When the etch step *Cu + *OH + HBr(g) → *Cu-Br + H2O(g) (HBr turning OH into H2O; once the site has reacted with 1 HBr) on bare (111) surface of Cu₂O (1.24 nm² surface cell) is calculated with HSE06-D3(BJ)//r²SCAN+rVV10 (remark: not checked against measurements; a barrierless path may exist; a higher saddle may lie on the way; the saddle covers only a later part of the step; the surface is metastable, as it has a lower form), the activation barrier (from the adsorbed state) is 0.22 eV, the transition-state energy (relative to the separated reactants) is -0.77 eV and the overall barrier (largest rise from any state to a later one, desorption included) is 0.71 eV.

We ran RPBE//r²SCAN+rVV10 on the etch step NF3(g) → F (on 1 Mg) + NF2 (on 3 Mg and 1 O), with the surface's O-Mg and Mg-O parted (NF3 breaking its N-F bond) on bare (100) surface of MgO (1.41 nm² surface cell) (remark: not checked against measurements) and found that its activation barrier (from the adsorbed state) is 1.07 eV, its transition-state energy (relative to the separated reactants) is 1.22 eV, its reverse barrier is 1.37 eV and its overall barrier (largest rise from any state to a later one) is 1.22 eV.

When the etch step CH3F(g) → CH3 (on 3 Nb) + F (on 3 Nb) (CH3F breaking its C-F bond) on clean Nb(110) (1.23 nm² surface cell) is calculated with rev-vdW-DF2//r²SCAN+rVV10 (remark: not checked against measurements), the activation barrier (from the adsorbed state) is 0.40 eV, the transition-state energy (relative to the separated reactants) is 0.09 eV, the reverse barrier is 3.43 eV and the overall barrier (largest rise from any state to a later one) is 0.40 eV.

We ran HSE06-D3(BJ)//r²SCAN+rVV10 on the reaction AsH3(g) → AsH2* + H* (dissociative adsorption; AsH2 goes to the Ga atom and H to the N atom) at two bonded surface atoms (bare Ga and bare N) on bare GaN (112̄0) surface (1.14 nm² supercell) (remark: r2SCAN+rVV10 missed its lab check on barriers; a higher saddle may lie on the way) and found that its activation barrier (from the adsorbed state) is 1.16 eV, its transition-state energy (relative to the separated reactants) is 0.16 eV and its reverse barrier is 2.12 eV.

We ran HSE06-D3(BJ)//r²SCAN+rVV10 on the reaction In(CH3)3(g) + H* → In(CH3)2* + CH4(g) (exchange with a surface group; the molecule's C atom bonds to the surface group's H atom, and the rest of the molecule stays on the surface) at a surface In atom on InN(0001) with adsorbed H (0.75 ML H coverage, 1.30 nm² surface cell) (remark: not checked against measurements; a carrier lies partly on the slab's underside; other bonds change too) and found that its activation barrier (from the start of the path) is 1.67 eV and its transition-state energy (relative to the separated reactants) is -0.02 eV.

We ran HSE06-D3(BJ)//r²SCAN+rVV10 on the reaction H2S(g) → SH* + H* (dissociative adsorption; SH goes to the Ga atom and H to the P atom) at two bonded surface atoms (bare Ga and bare P) on bare GaP (110) surface (1.25 nm² supercell) (remark: r2SCAN+rVV10 missed its lab check on barriers) and found that its activation barrier (from the adsorbed state) is 0.94 eV, its transition-state energy (relative to the separated reactants) is -0.11 eV and its reverse barrier is 1.24 eV.

We ran rev-vdW-DF2 on r²SCAN+rVV10 geometries on the reaction Sr-O + NH3 → Sr-NH2 + H-O of one molecule with one Sr-O bond in amorphous SrTiO3 (at one 2.5 Å bond picked as typical, with the attacked Sr bonded to 8 O, and the leaving O to 1 Ti and 4 Sr at angles of 87°, 95°, 104° and 105° to the bond) (remark: barely checked against measurements; a learned potential made the glass; other bonds change too; probably about 0.2 eV too low, to judge by coupled cluster on molecules; the search is unsure in glasses with a metal; includes the molecule's move from another atom, where it may react more easily; the attacked bond doesn't fully break) and found that its activation barrier (from the molecule's lowest state beside the bond) is 1.32 eV.

We ran r²SCAN+rVV10 on the reaction Si-O + NH3 → Si-NH2 + H-O of one molecule with one Si-O bond in amorphous CaMgSi2O6 (at one 1.6 Å bond picked as typical, with the attacked Si bonded to 4 O, and the leaving O to 1 Si, 1 Mg and 1 Ca at angles of 118° and 144° to the bond) (remark: barely checked against measurements; a learned potential made the glass; other bonds change too; probably about 0.2 eV too low, to judge by coupled cluster on molecules; the search is unsure in glasses with a metal; includes the molecule's move from another atom, where it may react more easily; leaves out any barrier to the bond's final parting) and found that its activation barrier (from the molecule's lowest state beside the bond) is 1.49 eV.

When the reaction BCl3(g) → BCl2* + Cl* (dissociative adsorption) at two bonded surface atoms (bare Ge and bare Ge) on otherwise H-terminated Ge(110) (1.36 nm² surface cell) is calculated with rev-vdW-DF2//r²SCAN+rVV10 (remark: r2SCAN+rVV10 missed its lab check on barriers; a barrierless path may exist), the activation barrier (from the adsorbed state) is 0.07 eV, the transition-state energy (relative to the separated reactants) is -0.25 eV, the reverse barrier is 0.83 eV and the overall barrier (largest rise from any state to a later one) is 0.07 eV.

We ran rev-vdW-DF2//r²SCAN+rVV10 on the reaction NH3(g) → NH2* + H* (dissociative adsorption; NH2 goes to the Ga atom and H to the Sb atom) at two bonded surface atoms (bare Ga and bare Sb) on bare GaSb(110) (1.58 nm² surface cell) (remark: r2SCAN+rVV10 missed its lab check on barriers) and found that its activation barrier (from the adsorbed state) is 2.00 eV, its transition-state energy (relative to the separated reactants) is 0.97 eV and its reverse barrier is 0.60 eV.

We ran HSE06-D3(BJ)//r²SCAN+rVV10 on the reaction O-H* + O-Al(OH)2* → (O)2Al(OH)* + H2O (condensation; following O-H* + AlMe3 → O-AlMe2* + CH4 and then O-AlMe2* + H2O → O-AlMe(OH)* + CH4 and then O-AlMe(OH)* + H2O → O-Al(OH)2* + CH4; the grafted Al is bonded to one O and one OH of the surface) on α-Al₂O₃(0001) bearing 15.3 bridging OH per nm² (hydroxylated) (1.37 nm² supercell) (remark: not checked against measurements) and found that its activation barrier is 0.77 eV and its reverse barrier (from the adsorbed products) is 0.39 eV.

When the reaction Si-H* + Ti(NMe2)4 → Si-Ti(NMe2)3* + HNMe2 (ligand exchange on a hydrogen-ended surface) on Si0.5Ge0.5(100)-(2×1), with one H on each dimer atom (1.22 nm² cell) is calculated with rev-vdW-DF2//r²SCAN+rVV10 (remark: not checked against measurements; a lower path may exist; one random arrangement of the alloy; the saddle covers only part of the step), the activation barrier (from the adsorbed state) is 0.53 eV, the transition-state energy (relative to the separated reactants) is -0.05 eV, the reverse barrier (from the adsorbed products) is 0.13 eV and the overall barrier (largest rise from any state to a later one, desorption included) is 0.53 eV.

We ran HSE06-D3(BJ)//r²SCAN+rVV10 with a ωB97M-V cluster correction on the reaction O-H* + AlMe2(OiPr) → O-AlMe(OiPr)* + CH4 (first ligand exchange) on Si(100)-2×1 slab with one OH on every dimer atom on one side of the row and one H on every dimer atom on the other (1.18 nm² supercell) (remark: r2SCAN+rVV10 missed its lab check on barriers) and found that its activation barrier (from the adsorbed state) is 0.91 eV, its transition-state energy (relative to the separated reactants) is -0.83 eV and its reverse barrier (from the adsorbed products) is 1.56 eV.

We ran rev-vdW-DF2//r²SCAN+rVV10 on the ligand transfer F* + TiCl4 → Cl* + TiFCl3, which hands Cl to a top Mg atom (originally bonded to 5 F) on (110) surface of MgF₂ (1.58 nm² surface cell) (remark: r2SCAN+rVV10 missed its lab check on barriers; no saddle was found; the ligand ends on another atom) and found that its activation barrier (from the adsorbed state) is 1.29 eV.

When the ligand transfer F* + B(OCH3)3 → OCH3* + BF(OCH3)2, which hands OCH3 to a top Si atom (originally bonded to 3 O and 1 F) on F-covered α-cristobalite SiO₂(101), 4.9 F per nm² (1.63 nm² surface cell) is calculated with ωB97M-V//r²SCAN+rVV10 (remark: r2SCAN+rVV10 missed its lab check on barriers), the activation barrier (from the adsorbed state) is 0.75 eV, the transition-state energy (relative to the separated reactants) is 0.33 eV, the reverse barrier (from the adsorbed products) is 0.69 eV and the overall barrier (largest rise from any state to a later one, desorption included) is 0.75 eV.

We ran HSE06-D3(BJ)//r²SCAN+rVV10 with a ωB97M-V cluster correction on the reaction NH2* + H2O2 → OOH* + NH3 (surface group's replacement) on NH₂/NH-terminated β-Si₃N₄(0001) (6.0 and 6.0 nm⁻², respectively) (1.50 nm² supercell) (remark: not checked against measurements; a higher saddle may lie on the way; the saddle covers only part of the step) and found that its activation barrier (from the adsorbed state) is 1.59 eV, its transition-state energy (relative to the separated reactants) is 0.98 eV and its reverse barrier (from the adsorbed products) is 1.63 eV.

When the reaction Ti-O + CH3OH → Ti-OCH3 + H-O of one molecule with one Ti-O bond in glassy TiO₂ (attack at the Ti of one TiO6 unit, 1.95 Å bond taken as typical, leaving O shared by 3 Ti at 107° and 135° to this bond) is calculated with r²SCAN+rVV10 (remark: barely checked against measurements; a learned potential made the glass; other bonds change too; probably about 0.2 eV too low, to judge by coupled cluster on molecules; the search is unsure in glasses with a metal; includes the molecule's move from another atom, where it may react more easily; the attacked bond doesn't fully break; a higher saddle may lie on the way), the activation barrier (from the molecule's lowest state beside the bond) is 0.97 eV.

We ran r²SCAN+rVV10 on the ligand transfer F* + BCl3 → Cl* + BFCl2, which hands Cl to a top Al atom (originally bonded to 5 F) on alpha-AlF₃(112̄0) (1.39 nm² surface cell) (remark: this method missed its lab check on barriers; a lower path may exist) and found that its activation barrier (from the adsorbed state) is 0.32 eV, its transition-state energy (relative to the separated reactants) is -0.98 eV, its reverse barrier (from the adsorbed products) is 0.08 eV and its overall barrier (largest rise from any state to a later one, desorption included) is 0.98 eV.

When the reaction CH3* + H* → CH4(g) (recombinative desorption) at two bonded surface atoms (C-CH3 and C-H) on otherwise H-terminated diamond (110) surface (1.07 nm² surface cell) is calculated with RPBE//r²SCAN+rVV10 (remark: r2SCAN+rVV10 missed its lab check on barriers; a higher saddle may lie on the way; the saddle covers only part of the step), the activation barrier (from the start of the path) is 2.62 eV and the reverse barrier (from the adsorbed products) is 1.38 eV.

We ran r²SCAN+rVV10 on the reaction Al-O + H2O → Al-OH + H-O of one molecule with one Al-O bond in amorphous LaAlO3 (at one 1.71 Å bond picked for a low transition state, with the attacked Al bonded to 4 O, and the leaving O to 1 Al and 2 La at angles of 128° and 130° to the bond) (remark: barely checked against measurements; a learned potential made the glass; other bonds change too; probably about 0.2 eV too low, to judge by coupled cluster on molecules; the search is unsure in glasses with a metal; includes the molecule's move from another atom, where it may react more easily; the attacked bond doesn't fully break) and found that its activation barrier (from the molecule's lowest state beside the bond) is 0.29 eV.

We ran PBE0-D3(BJ) on r²SCAN+rVV10 geometries on the reaction Hf-O + H2 → Hf-H + H-O of one molecule with one Hf-O bond in amorphous HfAl2O5 (at the bond with the lowest transition state found) (remark: barely checked against measurements; a learned potential made the glass; probably about 0.2 eV too low, to judge by coupled cluster on molecules; the search is unsure in glasses with a metal; the attacked bond doesn't fully break; includes the molecule's move from another atom, where it may react more easily) and found that its activation barrier (from the molecule's lowest state beside the bond) is 0.54 eV.

When the reaction CH3(g) + H* → CH4(g) (abstraction by a radical) at a surface N atom on AlN(0001̄) covered with H (H on three of every four top atoms, 1.00 nm² cell) is calculated with RPBE//r²SCAN+rVV10 (remark: r2SCAN+rVV10 missed its lab check on barriers), the activation barrier (from the adsorbed state) is 0.44 eV, the transition-state energy (relative to the separated reactants) is 0.47 eV and the reverse barrier (from the adsorbed products) is 0.52 eV.

When the reaction Si-Si + HBr → Si-Br + H-Si of one molecule with one Si-Si bond in hydrogenated amorphous silicon, with 10% H (modelled as H12Si108) (at one 2.29 Å bond picked as typical, with the attacked Si bonded to 1 H and 3 Si, and the leaving Si to 4 Si at angles of 103°, 113° and 123° to the bond) is calculated with PBE0-D3(BJ) on r²SCAN+rVV10 geometries (remark: barely checked against measurements; a learned potential made the glass; probably about 0.2 eV too low, to judge by coupled cluster on molecules; next to no barrier is left with zero-point energy; the attacked bond doesn't fully break), the activation barrier (from the molecule's lowest state beside the bond) is 0.11 eV.

We ran RPBE//r²SCAN+rVV10 on the etch step (*C)3Si• + SF6(g) → (*C)3SiF + SF5(g) (the dangling bond taking F from SF6) on H-covered 4H-SiC(0001) with one adatom bound to each topmost Si (0.98 nm² surface cell) (remark: r2SCAN+rVV10 missed its lab check on barriers; on the hexagonally stacked one of this polytype's two terraces; semilocal DFT tends to lower or remove radicals' barriers) and found that its activation barrier (from the adsorbed state) is 0.16 eV, its transition-state energy (relative to the separated reactants) is 0.15 eV, its reverse barrier (from the adsorbed products) is 2.57 eV and its overall barrier (largest rise from any state to a later one, desorption included) is 0.16 eV.